C15 Co$_{2}$Ti by r2SCAN, with independent particles → k$_{film}$(193 nm) 2.10, film refractive index at 193 nm 0.93, absorber thickness for OD = 3 at λ = 193 nm 54 nm
BaCu$_{3}$O$_{4}$ (No. 65) by r2SCAN with the gap of HSE06, with independent particles → k$_{film}$(193 nm) 0.65, film refractive index at 193 nm 1.95
S$_{8}$Sb$_{5}$ (No. 216) by r2SCAN+rVV10, with independent particles → k$_{film}$(193 nm) 1.99, film refractive index at 193 nm 1.20
SnSb2Te3 (P3m1) by r2SCAN+rVV10, with independent particles → k$_{film}$(193 nm) 1.46, film refractive index at 193 nm 1.32
La$_{3}$OsSi$_{2}$ (No. 62) by r2SCAN, with independent particles → k$_{film}$(193 nm) 1.91, film refractive index at 193 nm 1.37, absorber thickness for OD = 3 at λ = 193 nm 58 nm
AsMnRu (No. 189) by r2SCAN, with independent particles → k$_{film}$(193 nm) 1.82, film refractive index at 193 nm 1.88, absorber thickness for OD = 3 at λ = 193 nm 58 nm
bct Sn (No. 139) by r2SCAN, with independent particles → k$_{film}$(193 nm) 1.99, film refractive index at 193 nm 0.19
GaSb by r2SCAN+rVV10 with the gap of HSE06, with independent particles → k$_{film}$(193 nm) 2.59, film refractive index at 193 nm 0.95
AuGaSn (No. 187) by r2SCAN, with independent particles → k$_{film}$(193 nm) 1.79, film refractive index at 193 nm 0.76
BiPd$_{2}$ (No. 139) by r2SCAN, with independent particles → k$_{film}$(193 nm) 1.89, film refractive index at 193 nm 1.32, absorber thickness for OD = 3 at λ = 193 nm 58 nm
Hf2NiAs (P21/m) by r2SCAN+rVV10, with independent particles → k$_{film}$(193 nm) 2.18, film refractive index at 193 nm 2.12
Hg$_{2}$Ir$_{2}$O$_{7}$ (No. 227) by r2SCAN, with independent particles → k$_{film}$(193 nm) 1.10, film refractive index at 193 nm 1.71
orthorhombic perovskite CaO$_{3}$Ti by r2SCAN with the gap of HSE06, with independent particles → k$_{film}$(193 nm) 1.47, film refractive index at 193 nm 1.67
orthorhombic CrO$_{3}$Sm by r2SCAN+U with the gap of HSE06, with independent particles → k$_{film}$(193 nm) 0.62, film refractive index at 193 nm 2.64
SrRhBi2 (Immm) by r2SCAN+rVV10, with independent particles → k$_{film}$(193 nm) 1.92, film refractive index at 193 nm 1.30, absorber thickness for OD = 3 at λ = 193 nm 58 nm
LaIrAs (I41md) by r2SCAN, with independent particles → k$_{film}$(193 nm) 1.97, film refractive index at 193 nm 1.98, absorber thickness for OD = 3 at λ = 193 nm 54 nm
NaPrTe$_{2}$ (No. 227) by r2SCAN+rVV10 with the gap of HSE06, with independent particles → k$_{film}$(193 nm) 2.01, film refractive index at 193 nm 1.69
FeGa$_{5}$Ir$_{6}$ (No. 71) by r2SCAN, with independent particles → k$_{film}$(193 nm) 1.63, film refractive index at 193 nm 2.46, absorber thickness for OD = 3 at λ = 193 nm 63 nm
BiGaSn (No. 107) by r2SCAN+rVV10, with independent particles → k$_{film}$(193 nm) 2.09, film refractive index at 193 nm 0.31
Ru$_{3}$Si (No. 225) by r2SCAN, with independent particles → k$_{film}$(193 nm) 2.17, film refractive index at 193 nm 1.57
GeSb$_{4}$Se$_{4}$ (No. 164) by r2SCAN+D4, with independent particles → k$_{film}$(193 nm) 1.53, film refractive index at 193 nm 0.84
Ga$_{2}$Si (No. 141) by r2SCAN, with independent particles → k$_{film}$(193 nm) 2.38, film refractive index at 193 nm 0.12
Cu$_{2}$O$_{5}$Sc$_{2}$ (No. 33) by r2SCAN+U with the gap of HSE06, with independent particles → k$_{film}$(193 nm) 0.41, film refractive index at 193 nm 2.39
BiSn$_{2}$Te (No. 166) by r2SCAN+rVV10, with independent particles → k$_{film}$(193 nm) 1.90, film refractive index at 193 nm 1.51